Computed values

orthorhombic LaFeAl4 (space group Pmma, #51), (001) surface, 6.9 Å film
functional: r²SCAN+SOC
surface energy: 1.04 J/m2

ThCr2Si2-type BaRu2As2, (101) surface, 11.8 Å film
functional: r2SCAN meta-GGA
surface energy: 1.32 J/m2

tetragonal Pt2AgZn2 (space group P4/mbm, #127), (100) surface, 11.0 Å film
functional: DFT (PBEsol)
surface energy: 1.70 J/m2

rhombohedral Au3Sb2 (space group R-3m, #166), (11-20) surface, 7.9 Å film
functional: DFT (PBEsol)
surface energy: 0.80 J/m2

Mg2GeSe4 (space group I-42m), (101) surface, 5.2 Å film
functional: HSE06 hybrid DFT
surface energy: 0.19 J/m2

D022 NbAl3 (space group I4/mmm, #139), (100) surface, 3.8 Å film
functional: vdW-DF-cx
remark: doubtful: it includes the strain energy of another functional's geometry
surface energy: 2.38 J/m2

tetragonal NiTaO4 (space group I41md, #109), (110) surface, 9.3 Å film
functional: PET-OMat-S (machine-learned potential)
surface energy: 0.78 J/m2

trigonal Nb3V4Sn2 (space group P-3m1, #164), (11-20) surface, 9.0 Å film
functional: DFT (PBEsol)
surface energy: 2.13 J/m2

tetragonal Mg2YAu2 (space group I4/mmm, #139), (100) surface, 4.0 Å film
functional: r²SCAN+SOC
remark: doubtful: it includes the strain energy of another functional's geometry
surface energy: 1.07 J/m2

cubic YScPt2 (space group Fm-3m, #225), (110) surface, 9.5 Å film
functional: HSE06 hybrid DFT
remark: doubtful: it includes the strain energy of another functional's geometry
surface energy: 1.04 J/m2

hexagonal Mg3La3AuIn2 (space group P-62m, #189), (10-10) surface, 19.9 Å film
functional: PET-OMat-S (machine-learned potential)
surface energy: 0.85 J/m2

tetragonal Au3Cu2 (space group I4/mmm, #139), (110) surface, 8.0 Å film
functional: EAM (force field)
surface energy: 1.37 J/m2
experiment: Cu0.4Au0.6 (alloy): mean surface energy = 0.91 J/m² (1123 K)

hexagonal Ca3PdIn3Ge2 (space group P-62m, #189), (10-10) surface, 6.3 Å film
functional: GAM
remark: doubtful: it includes the strain energy of another functional's geometry
surface energy: 0.68 J/m2

orthorhombic Ag7Cu (space group Cmmm, #65), (100) surface, 19.4 Å film
functional: HSE06 hybrid DFT
remark: doubtful: it includes the strain energy of another functional's geometry
surface energy: 0.94 J/m2

ZnHfN2 (space group P3m1), (11-20) surface, 9.7 Å film
functional: DFT (PBEsol)
surface energy: 1.64 J/m2

Zr6Ru5Pd (space group Immm), (001) surface, 6.9 Å film
functional: WC
remark: doubtful: it includes the strain energy of another functional's geometry
surface energy: 2.36 J/m2

tetragonal YScN2 (space group I41/amd, #141), (001) surface, 9.3 Å film
functional: MS2
remark: doubtful: it includes the strain energy of another functional's geometry
surface energy: 1.21 J/m2

Co3Cu (space group R-3m), (11-20) surface, 3.7 Å film
functional: MACE-MPA-0 (machine-learned potential)
surface energy: 2.33 J/m2

rhombohedral Y4N3 (space group R-3m, #166), (11-20) surface, 3.5 Å film
functional: r²SCAN+D3(BJ)-ATM
remark: doubtful: it includes the strain energy of another functional's geometry
surface energy: 1.31 J/m2

orthorhombic Ca3Al2Si2 (space group Immm, #71), (010) surface, 8.9 Å film
functional: HSE06 hybrid DFT
remark: doubtful: it includes the strain energy of another functional's geometry
surface energy: 0.95 J/m2

rhombohedral TiAl (space group R-3m, #166), (10-11) surface, 10.0 Å film
functional: r²SCAN+D3(BJ)-ATM
surface energy: 1.75 J/m2

hexagonal Ru4Pt (space group P63/mmc, #194), (10-10) surface, 9.4 Å film
functional: r2SCAN meta-GGA
surface energy: 2.82 J/m2

tetragonal Ti5CuAl4 (space group P4/mmm, #123), (101) surface, 11.1 Å film
functional: EAM (force field)
surface energy: 1.33 J/m2

tetragonal Co2CuAl3 (space group P4/mmm, #123), (101) surface, 8.1 Å film
functional: MS1
remark: doubtful: it includes the strain energy of another functional's geometry
surface energy: 2.32 J/m2